crystal  space group  case  lab value  theory  remark  result
ordered Mg0.75Hg0.25Te  P-43m  uniaxial [001] strain of +3%  -  WC  -  volume 33.8 Å³/atom
cobalt aluminum germanide Co2AlGe2  P-3m1  -2% (0001) biaxial strain  -  r2SCAN meta-GGA  -  average DOS within approximately ±0.2 eV of the Fermi level 0.326 states/eV per atom; energy relative to the unstrained structure 8.558 meV/atom; direction-averaged in-plane stress σip (positive for tension) -5.543 GPa
barium aluminum niobate  Fm-3m  -  -  Hartree-Fock  -  calculated bandgap energy 13.10 eV
rock-salt sodium bromide  Fm-3m  -  band gap 7.5 eV (rock-salt, approximate)  HSE06 hybrid DFT  -  calculated bandgap energy 5.30 eV
cubic potassium tantalate  -  +2% [111] uniaxial strain, lateral dimensions fixed  -  PET-OMAD-S (machine-learned potential)  -  min. optical phonon freq. at Γ (imag. as negative) 47.40 cm^-1
Na2MgSiS4  I-42m  -  -  r2SCAN+D4  -  enthalpy of formation -1.33 eV per atom
lithium rhodium fluoride LiRhF4  Cmmm  -  -  HSE06 hybrid DFT  without LO-TO splitting  highest Γ-point phonon frequency 580 cm^-1
ordered GeSe0.75Te0.25  Cmmm  -  -  DFT-LDA  -  enthalpy of formation -0.18 eV per atom
ordered PbSe1.5S0.5  Fmm2  -  -  DFT (PBEsol)  -  volume 25.4 Å³/atom
TeAsI  P63mc  -  -  r2SCAN+D3(BJ)  -  CBM effective mass 0.25 m₀
In4AsP3  Pm-3m  +1% uniaxial strain along [110]  -  HSE06 hybrid DFT  -  volume 21.3 Å³/atom
Ta2TiCN2  Ama2  -  -  r2SCAN meta-GGA  -  volume 11.3 Å³/atom
ordered BaGa0.5Al0.5  R3m  +1.5% (0001) biaxial strain  -  DFT-LDA  doubtful  mean magnitude of the group velocity on the Fermi surface 2.318 10⁵ m/s
ZrHf2S3Se3  P3m1  -  -  EV93  -  CBM effective mass 0.64 m₀
intermetallic Ni2Cd3  P-3m1  -  -  PET-OMat-S (machine-learned potential)  -  volume 17.9 Å³/atom
AlB4N5  I-4  +1.5% (001) biaxial strain  -  HSE06+BSE  -  refractive index at λ = 589 nm from the Bethe–Salpeter equation 2.143
iron copper sulfide FeCu4S4  I-42m  -  -  MACE-MPA-0 (machine-learned potential)  without LO-TO splitting  highest Γ-point phonon frequency 335 cm^-1
SrCaMgPBi  Cmc21  -  -  DFT (PBEsol)  doubtful  direction-averaged optical dielectric constant 10.62; direction-averaged n(0) 3.260
intermetallic Ta3WCo2  Fmm2  +0.75% (001) biaxial strain  -  r2SCAN+rVV10  -  average DOS within approximately ±0.2 eV of the Fermi level 0.795 states/eV per atom; energy relative to the unstrained structure 1.663 meV/atom; direction-averaged in-plane stress σip (positive for tension) 2.570 GPa
barium iron oxide BaFeO3  Pm-3m  -1.5% (001) biaxial strain  -  r2SCAN meta-GGA  without LO-TO splitting  highest Γ-point phonon frequency 475 cm^-1
Y2PdNiAl4  Amm2  -  -  r2SCAN meta-GGA  -  volume 18.5 Å³/atom
barium metatantalate  P-31m  -  BaTa2O6 (phase not stated): static permittivity 22 (film, sputtered)  DFT (PBEsol)  -  static dielectric constant κ 16.4
wolframite-type scandium tantalate  -  -  -  PET-OMAD-S (machine-learned potential)  -  volume 11.6 Å³/atom
intermetallic Rh2Al3  P-3m1  -  -  r2SCAN meta-GGA  -  average DOS within approximately ±0.2 eV of the Fermi level 0.551 states/eV per atom